Computed values

formula, symmetry, system, method, remark, result
delta-Al3Ni2, #164, "Cu substitutional on Ni, 1 out of 18", mBEEF, -, density of states within about 0.4 eV of the Fermi level 0.259 states/eV per atom
NbS3SeW, -, 2D sheet, PBEsol, doubtful, work function 5.86 eV
Ag9Cu, #83, "(110) surface, thickness t = 9.0 Å", r²SCAN+D3(BJ)-ATM+SOC, doubtful: it includes the strain energy of another functional's geometry, surface energy 1.37 J/m²
CoI3, #148, "2D sheet, number of layers: 1", HSE06, -, electron affinity 4.17 eV
Au5In4Ni, #12, -, PBEsol, -, formation energy -0.16 eV per atom
NiAs-type ScTe, P63/mmc, "Sn substituting for Sc, 1 in 24", r²SCAN, -, density of states within about 0.4 eV of the Fermi level 0.759 states/eV per atom
IrLaRhSb2, #129, "(100) surface, thickness t = 9.1 Å", r²SCAN+SOC, -, work function 4.10 eV
monoclinic tantalum(IV) telluride, #12, "I substitutional on Te (site 2 of 3), 1 out of 18", r²SCAN+D3(BJ), "doubtful: the cells may differ in a second way, such as a distortion that only some of them made, so their differences needn't come from the stated change", density of states within about 0.4 eV of the Fermi level 0.355 states/eV per atom
Ag4Mg2Sr, #139, "(100) surface, thickness t = 3.6 Å", BLYP, doubtful: it includes the strain energy of another functional's geometry, surface energy 0.55 J/m²
C15 NbCr2, Fd-3m, "Ir substituting for Nb, 1 in 8", PBEsol, -, density of states within about 0.4 eV of the Fermi level 1.126 states/eV per atom
N5Nb4, #87, -, LAK, -, density of states within about 0.4 eV of the Fermi level 0.218 states/eV per atom
IrRh2Al3, P4/mmm, -, HSE06, doubtful: it includes the strain energy of another functional's geometry, formation energy -1.30 eV per atom
BeTe2Zn, -, "(010) thin film, t_film ≈ 8 Å, surface ∥ parent {11-20}_hex, S replacing the outermost Te", r²SCAN, -, ionization energy 5.83 eV
F2O6P2Ti, #147, "2D sheet, number of layers: 1", r²SCAN+D3(BJ), -, formation energy -2.78 eV per atom
Al2Se3 (dialuminum triselenide), #8, -, HLE16, -, hole mass (harmonic mean over directions) 1.319 m_e
As3B5PSb, #160, -, PET-OMat-S (machine-learned potential), -, formation energy 0.06 eV per atom
Ta3Nb2C5, Immm, "(010) surface, 8.9 Å film", LDA, doubtful: it includes the strain energy of another functional's geometry, surface energy 2.04 J/m²
Al4MgO7, #15, "Zn substitutional on Al (site 2 of 2), 1 out of 16", r²SCAN, -, net spin moment of the cell 1 μB; largest spin moment on one atom 0.287 μB
AuBiCaSe3, #11, "(100) surface, thickness t = 15.1 Å", HSE06, -, theoretical band gap 1.15 eV
CoCu8, #139, "(110) surface, thickness t = 10.6 Å", PBEsol, -, work function 4.72 eV
Au7Cu2, P-31m, "Pd substituting for Au (next to 6 Au and 6 Cu), 1 in 21", r²SCAN+SOC, doubtful: it includes the strain energy of another functional's geometry, substitution energy -0.42 eV
Ag6Au5Ga, -, "(001) thin film, ~12 Å slab cut parallel to {110} of the tetragonal parent structure, with Li occupying the outermost Ag sites", PBEsol, doubtful, density of states within about 0.2 eV of the Fermi level 0.342 states/eV per atom
In4LuO2Sc4Y3, #38, -, SevenNet-0 (machine-learned potential), -, shear modulus (Hill average) 18.71 GPa; Young's modulus (Hill average) 51.79 GPa; highest zone-centre vibration of the computed cell 326.7 cm⁻¹; energy of mixing from Y2Sc2In2O and Lu2Sc2In2O in the I4/mmm structure -4.009 meV/atom; Poisson's ratio (Hill average) 0.384; longitudinal speed of sound in a polycrystal 4.144 km/s
TiIr2RhAl4, R-3m, "In substituting for Al (8-fold site), 1 in 16", r²SCAN, not the ground state, density of states within about 0.4 eV of the Fermi level 0.432 states/eV per atom; spin polarisation near the Fermi level 56.63 %; net spin moment of the cell 7.383 μB; largest spin moment on one atom 1.239 μB
AgAu2InSb, #156, "neutral Ag-on-Sb antisite, 30 atoms per supercell", HSE06, -, density of states within about 0.4 eV of the Fermi level 0.290 states/eV per atom
F6MoNaTl2, #225, -, PBEsol+DMFT, -, largest lasting moment of a d shell in the paramagnet 2.852 μB; largest instantaneous moment of a d shell 2.951 μB
Au3Rh2Y3, #189, "(10-10) surface, thickness t = 18.5 Å", PBEsol, -, density of states within about 0.2 eV of the Fermi level 0.452 states/eV per atom
LaRhAsO, P4/nmm, "(100) surface, 8.2 Å film", LDA, -, work function 3.86 eV
S2SeTe5W4, #8, -, r²SCAN+rVV10, -, volume 23.5 Å³ per atom
B2 CoTi, #221, "Sb substitutional on Ti, 1 out of 16", r²SCAN, -, lattice constant a 2.996 Å; mean distance from the doped site to its 8 nearest neighbours 2.648 Å; change in volume per atom 0.753 %
AlGa5Sr4, #38, -, PET-OMAD-S (machine-learned potential), doubtful: the cell and its end members may not have kept one structure, energy of mixing from Sr2Ga3 and Sr2Al3 in the Cmcm structure -4.426 meV/atom
YScRhPt, P4mm, "(110) surface, 9.4 Å film", HSE12s, -, work function 3.64 eV